Simulation summary

MACE-MPA-0 (machine-learned potential) predicts that MgCdZn4O6 (P3m1, trigonal) has a lowest optical phonon at the zone centre (negative if imaginary) of 39.13 cm⁻¹. r²SCAN+rVV10 gives MoReS4 (P-6m2) (on the lattice of MoReSe4) a density of states within about 0.2 eV of the Fermi level of 0.433 states/eV per atom.